Simulation summary

With DFT-PBEsol, we obtain for a sheet of In3GaTe4 (+0.75% uniaxial strain along a shortest lattice vector) a calculated minimum direct energy gap of 1.433 eV.